formula & symmetry & case & functional & remark & result \\
\hline
reaction AlH$_2$(g) → AlH(g) + H(g) & - & - & B2GP-PLYP-D3(BJ)//ωB97X-D3(BJ) & not checked against measurements & bond dissociation energy at 0 K 2.04 eV \\
surface step CH$_2$CH* + O* → C$_2$H$_2$* + OH* on the (10-15) face of ruthenium & - & - & harmonic transition-state theory on r2SCAN+rVV10//rev-vdW-DF2 & the same calculation in rev-vdW-DF2 missed its lab check on barriers & base-10 logarithm of the per-site forward rate constant in s⁻¹ at 200 °C and unit coverages -1.3; base-10 logarithm of the per-site forward rate constant in s⁻¹ at 300 °C and unit coverages 1.2; base-10 logarithm of the per-site forward rate constant in s⁻¹ at 400 °C and unit coverages 3.1; log10 k$_b$ (s⁻¹ per site, unit coverages) at 300 °C -1.1 \\
α-cristobalite SiO2(101) with 4.9 single silanols per nm² & - & recoil ejection of OH from the surface, one run with OH recoiling as a unit at an initial 7.357 eV along the outward normal, bound to the surface by 1 O–Si bond, its O starting 0.18 Å below the uppermost atom, 1.63 nm² supercell at 0 K & r2SCAN molecular dynamics & - & perpendicular kinetic energy E$_⊥$ of OH at 6.15 fs 5.58 eV; perpendicular kinetic energy E$_⊥$ of OH at 13.55 fs 3.34 eV; perpendicular kinetic energy E$_⊥$ of OH at 22.46 fs 1.82 eV; perpendicular kinetic energy E$_⊥$ of OH at 35.96 fs 1.00 eV; perpendicular kinetic energy E$_⊥$ of OH at 50.96 fs 0.68 eV; perpendicular kinetic energy E$_⊥$ of OH at 70.46 fs 0.50 eV \\
wurtzite-structure GaN with 50% of its cation sites occupied by Gd & - & stress-free, Ga$_{24}$Gd$_{24}$N$_{48}$ SQS supercell, one configuration & r2SCAN+rVV10 & the same calculation in HSE06 missed its lab check; 4f levels left out & theoretical energy band gap (counting any defect levels) 2.02 eV \\
an isolated pair of neutral B and Hf atoms & - & lowest electronic state found, spin-unrestricted & scalar-relativistic r2SCAN & - & expectation value of S² at a separation of 0.45 Å 0.75; expectation value of S² at a separation of 0.5 Å 0.76; expectation value of S² at a separation of 0.6 Å 0.76; expectation value of S² at a separation of 0.7 Å 0.76; expectation value of S² at a separation of 0.8 Å 0.76; expectation value of S² at a separation of 0.9 Å 0.76 \\
an isolated pair of neutral Cr and Rb atoms & - & lowest electronic state found, relative to the separate atoms & scalar-relativistic CCSD(T) & not checked against measurements & E$_{int}$ at R = 1.5 Å 16.92 eV; E$_{int}$ at R = 1.6 Å 11.53 eV; E$_{int}$ at R = 1.8 Å 5.429 eV; E$_{int}$ at R = 2 Å 2.569 eV \\
isolated neutral P–Ir atom pair & - & lowest-lying state found, measured from the free-atom dissociation limit & scalar-relativistic MP2 & not checked against measurements; lacks spin-orbit coupling, which matters here & E$_{int}$ at R = 0.9 Å 198.7 eV; E$_{int}$ at R = 1 Å 121.5 eV; E$_{int}$ at R = 1.1 Å 73.68 eV; E$_{int}$ at R = 1.2 Å 43.41 eV; E$_{int}$ at R = 1.3 Å 24.19 eV; E$_{int}$ at R = 1.4 Å 12.03 eV \\
hydroxylated monoclinic ZrO2(-111), with 2.3 terminal OH, 2.3 bridging OH and 2.3 H2O per nm² & - & etch step *Zr + *OH + HBr(g) → *Zr-Br + H2O(g) (HBr turning OH into H2O), simulation cell of 1.33 nm² & r2SCAN+rVV10 & - & change in supercell dipole along the outward surface normal, from the pre-reaction surface to the post-reaction surface free of gaseous products -0.22 e Å \\
fluorinated α-Al2O3(0001), with 10.2 F per nm² & - & reaction Al* + 3 F* + 3 Hhfac(g) → Al vacancy + Al(hfac)3(g) + 3 HF(g) at a top Al atom (originally bonded to 3 F and 3 O), in a rebuilt form of the surface, 1.37 nm² cell & HSE06-D3(BJ)//r2SCAN+rVV10 & r2SCAN+rVV10 missed its lab check on which materials etch; the starting site has a lower form; the surface has many rebuilt forms, and lower ones may exist & overall reaction energy, normalized per atom removed 3.07 eV \\
bare Cu(111) & - & reaction SiH3(NiPr2) → C6H16NSi* + H* (by C-H scission; SiH3(NiPr2) = (diisopropylamino)silane), 0.88 nm² cell & rev-vdW-DF2//r2SCAN+rVV10 & not checked against measurements & reaction energy with the products still adsorbed, referenced to the separated reactants 0.14 eV \\
2H-molybdenum ditelluride & No. 194 & point defect Hf$_{Mo}$ & DD-RSH-CAM & spin-orbit coupling matters here, and is left out; less sure for a partly filled d or f shell & E(0/−) - E$_{VBM}$ 0.31 eV; E$_{CBM}$ - E(0/−) 0.83 eV; E(−/2−) - E$_{VBM}$ 0.66 eV; E$_{CBM}$ - E(−/2−) 0.48 eV \\
amorphous In-Ga-Zn oxide (In:Ga:Zn = 1:4:1) & - & In atom (neighbours O at 2.07, 2.12, 2.15, 2.16 and 2.26 Å; nearest metal Zn at 3.14 Å; 6.0 Å from the defect) at an O vacancy holding one H (charge 0; as H on metal; the missing O was bonded to 1 In, 2 Ga and 1 Zn; nearest metals Ga at 1.8 Å, Zn at 2.1 Å, In at 2.3 Å, Ga at 2.5 Å and Ga at 3.5 Å) & LAK on r2SCAN geometries & a learned potential made the glass; it may ionize in a larger cell; this form is never the stable one in HSE06 & s-like net spin within the atom's PAW radius 0.003 electrons; atomic p spin population (PAW sphere) 0.000 electrons; d contribution to the atomic spin moment inside the PAW sphere 0.000 electrons \\
amorphous phase of In-Ga-Zn-O with 1:2:1 cation stoichiometry & - & O atom (bonded to 1 In and 2 Ga; 3.06 Å from the defect) at an O vacancy holding one H (charge +1; as H on metal; the missing O was bonded to 1 In, 2 Ga and 1 Zn; nearest metals Zn at 1.9 Å, In at 2.0 Å, Ga at 2.4 Å, Ga at 2.9 Å and Ga at 3.2 Å) & r²SCAN & such values missed their lab check; a learned potential made the glass; includes a lasting rearrangement of the glass & electric quadrupole coupling constant C_Q of the O-17 nucleus 5.78 MHz; EFG asymmetry parameter η 0.28 \\
isolated Cr atom on substrate-free 1T-HfS$_2$ single layer with a cross-layer S vacancy pair on nearest-neighbour top and bottom sites & - & - & RPBE on r2SCAN+rVV10 geometries & the same calculation in r2SCAN+rVV10 missed its lab check & binding strength at the deepest site, measured from the isolated atom (positive if bound) 2.24 eV; relative energy of the permeation transition state (reference: isolated atom) -0.49 eV; energy of the lowest-energy site referenced to the adatom on the pristine sheet -0.17 eV; energy difference between the penetration transition state and an adatom on the pristine sheet, positive if the transition state is higher 1.59 eV \\
titanium at the coincidence-lattice interface of ruthenium (0001) with the nitrogen-terminated (111) face of TiN & - & A = 1.01 nm² per solute, coincidence lattice of 16:13 surface meshes, azimuthal rotation 13.9°, TiN strained by 0.3% and 0.3% & RPBE & the same calculation in r2SCAN missed its lab check; an idealized interface, with no sites tried inside the TiN & effect of solute on work of separation, per solute atom, Rice-Wang (positive = cohesion-enhancing, negative = embrittling), TiN-side fracture surface carrying the solute -0.49 eV \\
B-niobium pentoxide & No. 15 & point defect Mg$_{Nb}$, each chemical potential set to the energy per atom of the pure element & r2SCAN with HSE06 band edges & not checked against measurements & formation energy for E$_F$ in the middle of the band gap 4.92 eV; equilibrium charge state for a mid-gap Fermi level -3 e \\
silver & No. 225 & point defect Ti$_{Ag}$ & GGA-PBEsol & - & solute local moment 0.7 Bohr magnetons; defect-induced change in total magnetic moment 1.0 Bohr magnetons \\
cuprite cuprous oxide & - & point defect Zn$_{Cu}$ & r²SCAN & - & no. of unpaired electrons for defect charge +1 0.0; no. of unpaired electrons for defect charge 0 1; Zn local moment for q = 0 (PAW sphere) 0.10 Bohr magnetons \\
bare Rh(111) & - & F atom (bonded to C; one of 2 alike) of intact adsorbed CF2, coverage 1.01 per nm² & PBEsol ΔSCF on r2SCAN+rVV10 geometries & its lab check passed, but had no case like this & F 1s BE (vs. E$_F$, one-point calibration to experiment) 685.52 eV \\
MeCp adlayer on the Ir(111) surface & - & in-plane cell area 1.61 nm² & RPBE//rev-vdW-DF2 & not checked against measurements; a forced packing, past saturation & adlayer formation energy per adsorbate at 4.3/nm², with gaseous CH$_4$ and H$_2$ as reference states 8.29 eV \\
titanium trialuminide & No. 139 & freestanding (001) thin film (t = 1.07 nm), D022 structure, 5 atomic layers, both faces Al-terminated & RPBE on rescaled r2SCAN geometries & this method missed its lab check on elements' work functions & work function Φ 4.15 eV \\
the gas-phase reaction PCl2Br → PCl2 + Br & - & - & a collision-limit estimate on PBE0-D3(BJ) & not checked against measurements & log10 of an upper bound on the high-pressure rate constant in s⁻¹ at 200 °C -11.5; log10 of an upper bound on the high-pressure rate constant in s⁻¹ at 300 °C -6.7; log10 of an upper bound on the high-pressure rate constant in s⁻¹ at 400 °C -3.3 \\
adlayer of MeCp on Si-terminated PtSi(011) (axes b < a < c) & - & in-plane cell area 1.58 nm² & rev-vdW-DF2 & - & work function for an areal density of 0.6 adsorbates per nm² 4.61 eV; average Bader charge per adsorbate at a coverage of 0.6 nm⁻² -1.07 e; work function for an areal density of 1.3 adsorbates per nm² 4.30 eV; average Bader charge per adsorbate at a coverage of 1.3 nm⁻² -1.12 e; work function for an areal density of 1.9 adsorbates per nm² 4.06 eV; average Bader charge per adsorbate at a coverage of 1.9 nm⁻² -1.15 e \\
silicon & No. 227 & Sn substituting for Si at an intrinsic stacking fault (ISF) on (111), defect charge of 0 & PBEsol on rescaled r2SCAN geometries (VASP) & not checked against measurements & ΔE$_{seg}$ (site adjacent to the fault plane, nearest position, negative = segregation favored) -0.062 eV \\
Ti single atom on a free-standing 1H-WSe$_2$ monolayer with a single O-for-Se substitution in the top Se layer & - & - & rev-vdW-DF2 on r2SCAN+rVV10 geometries & not checked against measurements; a trap on the path costs more to leave; from below, a trap on the path costs more to leave; assumes that the spin changes freely & activation energy for passing through the sheet from above, starting from the landing site 2.05 eV; ΔE‡ for upward passage through the sheet, relative to the landing site on the lower face 0.69 eV \\
aqueous cleavage of the Sn-O bond of Sn(CH3)(OH)2-OSn(OH)2CH3 (a cluster model of a tin-oxo resist) by HF2⁻ with NH4⁺ & - & pathway with the new ligand coordinating to the metal first, 3 additional explicit waters, preformed etchant complex at 1 mol/L & ωB97M-V/SMD//B3LYP-D4 & this method missed its lab check; includes the metal's uptake of water; the metal may hold too few waters; forms with a further bridge, which can be much lower, were left out & electronic energy ΔE of the prereaction complex referenced to the free reactants -64.8 kJ mol⁻¹; electronic energy of TS1 (Sn–F bond formation) relative to the isolated reactants -62.9 kJ mol⁻¹; first-intermediate electronic energy (after the metal binds a new group other than water, before bond cleavage) referenced to the reactants at infinite separation -119.2 kJ mol⁻¹; electronic energy of TS2 (Sn–F bond formation) relative to separated reactants -73.4 kJ mol⁻¹; relative electronic energy of intermediate 2 with the bond uncleaved and a new ligand other than water at the metal center (separated reactants = 0) -111.8 kJ mol⁻¹; E$_{rel}$ of TS3 (2 H transfers, electronic energy, zero at isolated reactants) -82.4 kJ mol⁻¹ \\
polar dissociation of an isolated AsOBr molecule to AsO⁺ and Br⁻ by electron impact & - & - & PBE0-D3(BJ)//ωB97X-D3(BJ) & not checked against measurements & thermochemical threshold at 0 K 8.16 eV \\
aluminum & No. 225 & defect pair of interstitial oxygen and off-center fluorine substituting for aluminum, supercell of 108 sites, d(F–O) = 2.33 Å, 2 host neighbors in common, CN(F–Al) = 3, CN(O–Al) = 4 & r²SCAN & - & relaxation volume change ΔV$_{rel}$ on pairing -0.6 Å3; largest shift in position of any host atom 0.18 Å; QTAIM atomic charge q(F) -1.02 e; minimum F-Al distance 1.89 Å; off-center displacement of F 1.41 Å; QTAIM atomic charge q(O) -1.83 e \\
cubic boron phosphide & - & point defect Sb$_{P}$ & r²SCAN & - & Q$_{Bader}$(Sb), q = 0 0.55 e \\
the gas-phase dissociative ionization e⁻ + SnMe3(SMe) → SnMe2(SMe) + CH3⁺ + 2 e⁻ & - & - & ωB97M-V//ωB97X-D3(BJ) & not checked against measurements & thermochemical threshold at 0 K 12.64 eV \\
AgAuCd$_2$ & No. 225 & at the r2SCAN equilibrium geometry & PBEsol + Boltzmann transport with a constant mean free path & the same calculation in r2SCAN missed its lab check; the lattice has imaginary phonons at 295 K in one or more functionals & normal Hall coefficient at 295 K (low field, negative for n-type conduction) 0.547 ×10⁻¹⁰ m³/C \\
surface step CH$_3$C(CH$_3$)O* + O* → CH$_3$C(CH$_2$)O* + OH* on the (110) face of molybdenum & - & - & RPBE//rev-vdW-DF2 & not checked against measurements & reaction energy with each species adsorbed separately 0.55 eV \\